First-principles data

| Crystal | Space group | Method | E_f [eV per atom] |
|---|---|---|---|
| Hf2ZrSiO8 | P-42m, #111 | DFT (r2SCAN) | -3.63 |